First-principles data

Compound; Symmetry; Case; Theory; Remark; Highest zone-center phonon [cm⁻¹]
PdNb2S4Se2; C2/m; -1% uniaxial strain along [010]; r2SCAN+D3(BJ); without LO-TO splitting; 383
LiYAuTl; F-43m, No. 216; -; vdW-DF; without LO-TO splitting; 300
AgBiO2; P21/m; -; r2SCAN; without LO-TO splitting; 573
HfFe5; F-43m; at 5 GPa; PBEsol; without LO-TO splitting; 438
TiSe2Cl2; P-1, No. 2; -; HSE06+D3; without LO-TO splitting; 372
HgB2C8N8; P-3m1, No. 164; biaxial ε_∥ = -3%, (0001) plane; PET-MAD-S 1.6+D3(BJ) (machine-learned potential); without LO-TO splitting; 2217
Nb6InBi; Pm-3, No. 200; -; PBEsol; without LO-TO splitting; 200
HgSnSe2; P4/mmm, No. 123; -; r2SCAN; without LO-TO splitting; 127